Computed values

| Formula | Symmetry | Method | DOS within ~0.4 eV of EF [states/eV per atom] |
|---|---|---|---|
| ScTe2 | C2/m | r2SCAN | 0.335 |